DFT results

With r2SCAN on HSE06 geometries, we obtain for a Ba atom occupying a Hf lattice site next to a S atom occupying an O lattice site in monoclinic hafnium oxide in P2$_{1}$/c (charge +1, spin 1/2, on the O site with 3 Hf at a mean 2.08 Å, about C1 symmetry, nucleus: O with 3 Hf at 2.04 to 2.13 Å, 2.46 Å from the atom with the most spin) (remark: this charge is never the stable one) a quadrupolar coupling constant χ of oxygen-17 of 1.14 MHz and a Voronoi spin population of the atom of 0.099 electrons.
With r2SCAN on HSE06 geometries, we obtain for a N atom occupying an O lattice site next to a vacant Mg site in MgO (magnesium oxide) in Fm$\bar{3}$m (charge +1, spin 1, about Cs symmetry, nucleus: O with 1 N at 1.30 Å and 4 Mg at 2.16 to 2.45 Å, 1.3 Å from the atom with the most spin) a quadrupolar coupling constant χ of oxygen-17 of -9.90 MHz and a Voronoi spin population of the atom of 0.351 electrons.
Calculations on a Ca atom occupying an Al lattice site next to a N atom occupying an O lattice site in α-alumina in R$\bar{3}$c (charge -1, spin 1/2, about C1 symmetry, nucleus: O with 4 Al at 1.85 to 1.99 Å, 2.59 Å from the atom with the most spin) with r2SCAN on HSE06 geometries yield a quadrupolar coupling constant χ of oxygen-17 of 2.20 MHz and a Voronoi spin population of the atom of 0.043 electrons.
Calculations on C on O's site next to Ga on Zr's site in monoclinic ZrO2 in P21/c (charge 0, spin 1/2, on the O site with 3 Zr at a mean 2.09 Å, about C1 symmetry, nucleus: O with 1 C at 1.43 Å and 3 Zr at 2.17 to 2.30 Å, 1.43 Å from the atom with the most spin) with r2SCAN on HSE06 geometries (remark: this charge is never the stable one) yield a quadrupolar coupling constant χ of oxygen-17 of -6.49 MHz and a Voronoi spin population of the atom of 0.091 electrons.
Calculations on a Ga atom occupying a Hf lattice site next to a vacant O site in ordered Hf$_{0.5}$Zr$_{0.5}$O$_{2}$ in Pc (polar orthorhombic phase, Hf and Zr in alternate (001) planes, charge +2, spin 1/2, on the O site with 2 Hf and 1 Zr at a mean 2.11 Å, about C1 symmetry, nucleus: O with 1 Hf at 2.07 Å, 2 Zr at 2.07 to 2.19 Å and 1 Ga at 2.37 Å, 2.71 Å from the atom with the most spin) with r2SCAN on HSE06 geometries yield a quadrupolar coupling constant χ of oxygen-17 of -1.75 MHz and a Voronoi spin population of the atom of 0.040 electrons.
With DD-PBE0 on HSE06 geometries, we obtain for a vanadium atom occupying a Hf lattice site in HfSiO$_{4}$ (hafnium silicate) in I4$_{1}$/amd (charge 0, spin 1/2, about D2d symmetry, nucleus: O with 1 Si at 1.63 Å, 1 V at 2.05 Å and 1 Hf at 2.27 Å, 2.05 Å from the atom with the most spin, mean of 4 alike) (remark: the sign means little, as η is near 1) a quadrupolar coupling constant χ of oxygen-17 of -4.28 MHz.